First-principles data

crystal, space group, case, method, remark, result
tetragonal lanthanum oxyfluoride, -, samarium substituting for lanthanum (Sm_La), r2SCAN with HSE06 band edges, -, unpaired electron count excluding 4f shells at charge 0 0.00; unpaired electron count excluding 4f shells at charge -1 1
Ruddlesden–Popper NaNdTiO4, P4/nmm, promethium substituting for sodium (Pm_Na), r2SCAN with HSE06 band edges, "further charges may be stable; The perfect crystal gains by a distortion that a defect or a carrier set off in another calculation, so it is probably unstable at 0 K, and these numbers are for the undistorted form", unpaired electron count excluding 4f shells at charge +2 0.00; unpaired electron count excluding 4f shells at charge +1 1
BaSb2O6, P-31m, Tb on Ba's site, r2SCAN with HSE06 band edges, further charges may be stable, unpaired electron count excluding 4f shells at charge +1 0.00; unpaired electron count excluding 4f shells at charge 0 1
zincblende GeSi, -, erbium substituting for silicon (Er_Si), r2SCAN with HSE06 band edges, -, unpaired electron count excluding 4f shells at charge +1 0.00; unpaired electron count excluding 4f shells at charge 0 1; unpaired electron count excluding 4f shells at charge -1 0.00
2H-WTe2, P63/mmc, Tm on W's site, r2SCAN+rVV10 with HSE06 band edges, further charges may be stable, unpaired electron count excluding 4f shells at charge +1 0.00; unpaired electron count excluding 4f shells at charge 0 1; unpaired electron count excluding 4f shells at charge -1 2